First-principles data

Formula & Case & Theory & Remark & Result \\
\hline
gas-phase dissociative ionization e⁻ + SiMe(OMe)2 → SiMe(OMe) + OCH3⁺ (rearranged) + 2 e⁻ & - & r2SCAN-D4//ωB97X-D3(BJ) & not checked against measurements & thermochemical threshold energy at 0 K 10.83 eV \\
aqueous-phase reaction of F⁻ with SiH2(OH)-Si(OH)3 (Si cluster model) that breaks the Si-Si bond & 3 further explicit waters, etchant at 1 mol/L, associative path & LC-ωPBE-D3(BJ)/SMD//B3LYP-D4 & this method missed its lab check & Gibbs energy barrier at 25 °C (largest rise from the reactants or any minimum reached first) 99.5 kJ/mol; log10 of the Eyring rate per bond in s⁻¹ (25 °C, 1 mol/L of etchant) -4.6 \\
amorphous Al2O3 surface with an OH density of 7.2 nm⁻² & reaction BuNH2* → BuNH2 at a full inhibitor layer of butylamine (bound by BuNH2 + OH* → C4H10N* + H2O; 3.6 per nm²), 1.11 nm² cell & ωB97M-V//r2SCAN+rVV10 & r2SCAN+rVV10 missed its lab check on layers' densities and losses; one patch of a glass that a learned potential made; other bonds change too; the slab has a lower form & reaction energy (to the separated products) 1.15 eV \\
gas-phase dissociation ZnH(SiMe3) → Zn(SiMe3) + H & - & CCSD(T)//ωB97X-D3(BJ) & not checked against measurements & bond dissociation energy at 0 K 3.21 eV \\
aqueous cleavage of the Si-N bond of Si(NH2)2F-NHSiH3 (a cluster model of silicon nitride) by NH2OH (by its O) & 3 further explicit waters, etchant at 1 mol/L, associative path & B3LYP-D4/C-PCM & this method missed its lab check; probably overstates the barrier, as another protonated group would leave first; ωB97M-V's Si-N barriers are far below those from measured etch rates & Gibbs energy rise at 25 °C (between the two points that set ωB97M-V's barrier) 51.9 kJ/mol \\
clean surface of InGaZnO4 in the amorphous phase & surface Zn atom (bonded to 3 O, and to C of the adsorbate; 1.6 Å below the adsorbate-free surface's top heavy atom) beside intact adsorbed InEt3, coverage 0.86 per nm² & r2SCAN ΔSCF on r2SCAN+rVV10 geometries & its lab check passed, but had no case like this; one small patch, and a learned potential made the glass; at best metastable, as a reacted form is lower & core-level Zn 2p3/2 binding-energy shift (relative to the substrate's own line) 0.14 eV; initial-state part of the Zn 2p3/2 shift (relative to the substrate's own line) 0.27 eV; final-state (screening) part of the Zn 2p3/2 shift (relative to the substrate's own line) -0.13 eV \\
4H-SiC & carbon-site beryllium, on the quasi-cubic site of C, net spin 2 μB at charge +2 and 3 μB at charge +1, in a metastable form at charge +2 & HISS & it has rearranged away from the named sites; one charge is never the lowest (negative U); such values missed their lab check & relaxation energy (charge +2, from the geometry of charge +1) 1.11 eV; relaxation energy (charge +1, from the geometry of charge +2) 1.40 eV \\
Mo(110) with an adlayer of P atoms & 1.12 nm² cell & rev-vdW-DF2 & at best metastable in rev-vdW-DF2 & work function (16.9 per nm²) 4.60 eV; mean Bader charge per adsorbate (16.9 per nm²) -0.26 e \\
t-ZrO2:Er (P42/nmc) with 6.25% Er on the cation sublattice and 1.56% charge-compensating V_O on the O sublattice & clamped to the polar phase's (001) plane at -2% biaxial strain, in its own lowest orientation, one quasi-random Zr30Er2O63 cell & DFT (LDA) & the same calculation in r2SCAN+rVV10 missed its lab check & mean static permittivity (at fixed strain) 32.5; static permittivity normal to the film (at fixed strain, with its fourfold axis in the film's plane) 38.1; lowest principal static permittivity (at fixed strain) 22.8; middle principal static permittivity (at fixed strain) 35.7; highest principal static permittivity (at fixed strain) 39.0 \\
unsupported (112) nanosheet comprising 8 cationic layers of t-ZrO2 (P42/nmc) & indexed on a 3.6 × 3.6 × 5.2 Å cell, with 1 × (3 O replaced by 2 N) on each face per 37 Å² cell & one-shot HSE06 on r2SCAN+rVV10 orbitals and geometries & not checked against measurements; it may have no barrier to the lower form; only metastable & surface energy (mean of both faces, relative to the crystal and free NH3 and H2O at 0 K) 3.2 J/m²; energy relative to the bulk monoclinic (P21/c) phase and free NH3 and H2O at 0 K 1033.2 meV per cation; energy change from the bare film (per 3 O replaced by 2 N, taking up NH3 and giving off H2O, negative if favorable) 3.786 eV; change in ionisation energy from the bare film (from the bulk band edge, mean of both faces) -0.22 eV \\
SiO2(101) surface in the α-cristobalite phase with a silanol number of 4.9 OH/nm² (single silanols) & etch step (*CH2)(*O)2SiF + HF(g) + NH3(g) → (*CH2)(*O)SiF2 + *OH + NH3(g) (HF breaking the Si-O back bond, with NH3 as the proton's relay; CH2 in place of one of the site's O neighbours), 1.63 nm² cell & RPBE//r2SCAN+rVV10 & not checked against measurements; a lower adsorbed state, with the proton already passed, may exist & co-adsorption energy of both molecules before reaction (negative if bound) -1.02 eV \\
AlN(0001), with NH2 on three in four of the top Al atoms and NH3 on the rest & reaction N-H* + Si(nPr)(OMe)3 → N-Si(nPr)(OMe)2* + MeOH (Si(nPr)(OMe)3 = trimethoxy(propyl)silane), 1.00 nm² cell & rev-vdW-DF2//r2SCAN+rVV10 & not checked against measurements; the polar slab has an unscreened field & reaction energy (from the separated reactants to the adsorbed products) 0.40 eV; reaction energy (from the separated reactants to the separated products) 0.78 eV; reaction energy (from the separated reactants to the separated products, with the surface annealed) 0.55 eV; desorption energy of the gaseous product 0.37 eV \\
gaseous TeBr3 & name: tellurium tribromide & binary-encounter-Bethe (BEB) theory on Hartree-Fock orbitals with an ωB97M-V threshold & not checked against measurements & peak total electron-impact ionization cross section 16.3 Å²; electron energy at the peak of the ionization cross section 60 eV \\
splitting of surface-bound RhF into adsorbed rhodium and fluorine atoms on Rh(111) & - & harmonic transition-state theory on RPBE//rev-vdW-DF2 & - & log10 of the forward rate constant in s⁻¹ (200 °C) 3.8; log10 of the forward rate constant in s⁻¹ (300 °C) 5.3; log10 of the forward rate constant in s⁻¹ (400 °C) 6.4; log10 of the backward rate constant in s⁻¹ (300 °C, per site at unit coverages) 12.6 \\
Zn5/H-Si(111), with one H on every top Si atom & lowest form found, unreacted with the surface & rev-vdW-DF2 & the same calculation in r2SCAN+rVV10 missed its lab check & binding energy per atom against isolated adatoms (positive if bound) 0.15 eV; energy to detach one atom as an isolated adatom 0.16 eV; energy per atom relative to the bulk metal 0.85 eV; binding energy per atom against free atoms (positive if bound) 0.25 eV; energy to split into adsorbed clusters of 3 and 2 atoms 0.40 eV \\
gas-phase reaction IrCp(CO)(PMe3) → IrCp(PMe3) + CO & - & r2SCAN-D4//PBE0-D3(BJ) & not checked against measurements & bond dissociation enthalpy at 298 K 322.7 kJ/mol \\
(CH3)3CNH adsorbed on N-terminated ε-TaN(10-11) & - & optB88-vdW//rev-vdW-DF2 & the same calculation in rev-vdW-DF2 missed its lab check & formation energy (against CH4(g), NH3(g) and H2(g)) 0.36 eV \\
gas-phase reaction HfCp2Cl2 → HfCp2Cl + Cl & - & optB88-vdW//PBE0-D3(BJ) & not checked against measurements & reaction enthalpy at 298 K 445.2 kJ/mol \\
HCHO* dissociation to HCO* and H* on Ir(111) with 1.9 preadsorbed methylcyclopentadienyl groups per nm² & 1.61 nm² cell & optB88-vdW//rev-vdW-DF2 & the same calculation in rev-vdW-DF2 missed its lab check on clean surfaces' barriers; the saddle is mainly another motion than the bond's breaking & activation barrier from the adsorbed reactant 0.19 eV; reverse activation barrier from the separately adsorbed products 0.71 eV \\
the aqueous oxidation of the Ge-Si bond of GeH2(SiH3)-SiH3 (a cluster model of SiGe) by H2O2 with HCl & 3 further explicit waters, etchant at 1 mol/L, its parts already together, one-step oxidation & ωB97M-V/SMD//B3LYP-D4 & this method missed its lab check; ωB97M-V's barriers for Ge and SiGe are far above those from measured etch rates & Gibbs energy barrier at 25 °C (largest rise from the reactants or any minimum reached first) 140.6 kJ/mol; log10 of the Eyring rate per bond in s⁻¹ (25 °C, 1 mol/L of preassociated etchant) -11.8 \\
β-Si3N4(0001) with 6.0 × 10¹⁴ cm⁻² OH and 6.0 × 10¹⁴ cm⁻² NH & tetrakis(ethylmethylamido)hafnium adsorbed, 1.50 nm² cell & optB88-vdW//r2SCAN+rVV10 & not checked against measurements; the slab has a lower form & molecular adsorption energy (negative if bound) -1.36 eV \\
amorphous 1:3:2 indium-gallium-zinc oxide & Ga atom (with a share of the trapped electrons; neighbours O at 1.87, 1.89 and 1.95 Å; nearest metal Zn at 2.57 Å; 1.38 Å from the defect) at an O vacancy (charge 0; the missing O was bonded to 1 In, 1 Ga and 2 Zn; nearest metals Ga at 1.4 Å, Zn at 1.4 Å, In at 2.5 Å, Zn at 2.7 Å and Zn at 3.4 Å) & HSE06 ΔSCF on r2SCAN geometries & not checked against measurements; a learned potential made the glass & core-level Ga 2p binding-energy shift (relative to its element's mean in the defect-free film) -0.66 eV \\
gaseous SeH(SiMe3) & name: hydrido(trimethylsilyl)selenium & ωB97X-D3(BJ) & - & Hirshfeld charge on the Se atom -0.16 e; Hirshfeld charge on the lone H on the central Se 0.04 e; Hirshfeld charge on the trimethylsilyl ligand 0.12 e \\
gaseous NiH & name: nickel monohydride & PBE0-D3(BJ)//ωB97X-D3(BJ) & not checked against measurements; a ground state's spin is unsure & adiabatic electron affinity 0.47 eV; anion vertical detachment energy 0.53 eV \\
In2O3 in the amorphous phase & O atom (bonded to 4 In at 2.15 to 2.28 Å), defect-free, quenched sample 4 & LAK on r2SCAN geometries & such values missed their lab check; a learned potential made the glass & quadrupole coupling C_Q of ¹⁷O 1.89 MHz \\
N_2O≡Si dangling bond near the Si(001)/Si2N2O interface & 3.5 Å into the amorphous Si2N2O from interface 1, total charge 0, reaction: Si• + HCl → Si-Cl + H & DFT-HSE06 & one path at one site in one model; an end point may not be fully relaxed; the path dips below its start; not checked against measurements & energy of the initial state relative to the neutral dangling bond alone and HCl in the gas 1.26 eV \\
polar orthorhombic (Pca21) ZrO2 with Ge on 9.38% of the cation sites & stress-free, one quasi-random Zr29Ge3O64 cell, uniform polarization reversal through the tetragonal structure & HSE06 on r2SCAN+rVV10 geometries & not checked against measurements; the polar phase is strongly distorted; the reversed state isn't stable & barrier to reach the tetragonal phase 1.8 meV per formula unit \\
amorphous 1:1:2 indium-gallium-zinc oxide & O atom (bonded to 2 In, 1 Ga and 1 Zn; 2.69 Å from the defect) at interstitial H (charge +1; as a hydroxyl; nearest metals In at 2.5 Å, In at 2.6 Å, Zn at 2.7 Å, In at 2.8 Å and Zn at 2.8 Å) & DFT-r2SCAN & not checked against measurements; a learned potential made the glass; without the cell's charged background, about 0.2 eV higher per unit of positive charge; with the core hole its sign may differ & initial-state O 1s binding-energy shift (relative to its element's mean in the defect-free film) 0.37 eV; initial-state O 1s binding-energy shift (relative to the same atom without the defect) 0.24 eV \\
amorphous 2:1:1 indium-gallium-zinc oxide & O atom (bonded to 1 In, 2 Ga and 1 Zn; 3.06 Å from the defect) at an O vacancy holding one H (charge +1; as H on metal; the missing O was bonded to 2 Ga and 1 Zn; nearest metals Ga at 1.9 Å, Zn at 1.9 Å, Ga at 2.4 Å, Ga at 2.4 Å and Ga at 3.4 Å) & HSE06 on r2SCAN geometries & such values missed their lab check; a learned potential made the glass & quadrupole coupling C_Q of ¹⁷O -1.65 MHz \\
additional calcium atom in an amorphous SiBCN matrix containing 8% hydrogen & charge +2, Fermi level at mid-gap, mean over cells' lowest sites & DD-PBE0 on r2SCAN geometries & not checked against measurements; the glass is a bond-switching model; the guest binds to a flaw of the glass in some cells; the glass settled further in some cells & solution energy (against a free Ca atom) -3.75 eV \\
a Si dangling bond (backed by two O and one Si) near the interface of SiO2 on Si0.75Ge0.25(110) strained to Si & 1.4 Å into the amorphous SiO2 from interface 1, total charge 0, reaction: Si• + NH3 → Si-NH2 + H & RPBE & one path at one site in one model; the released atom ends up bonded, not free; an end point may not be fully relaxed; more than one step, with one saddle converged; the path dips below its end; not checked against measurements & reverse barrier 0.60 eV \\
gas-phase dissociation Sn(NHMe)4 → Sn(NHMe)3 + NHMe & - & PBE0-D3(BJ)//ωB97X-D3(BJ) & not checked against measurements & bond dissociation energy at 0 K 2.51 eV \\